Calculated properties

1. Fr3Ca2H7 (I4/mmm, tetragonal): DFT (r2SCAN) energy above the convex hull 5 meV per atom, mass per unit volume 4.65 g cm⁻³, E_form (SOC) -0.436 eV/atom